elementary step CH₃OH* → CH₃* + OH* on Mo(110) at an O precoverage of 8.0 nm⁻², 1.12 nm² cell | r2SCAN+rVV10//rev-vdW-DF2 (remark: the same calculation in rev-vdW-DF2 missed its lab check on clean surfaces' barriers; any barrier to entering the layer is left out) | energy of the transition state relative to the gas-phase reactant 0.08 eV
reaction CH₃CH(CH₃)OH* → CH₃CH(CH₂)OH* + H* on Ru(0001) precovered with 1.3 COD per nm², 1.59 nm² cell, cod: 1,5-cyclooctadiene | RPBE//rev-vdW-DF2 (remark: any barrier to entering the layer is left out) | energy of the transition state relative to the gas-phase reactant 1.32 eV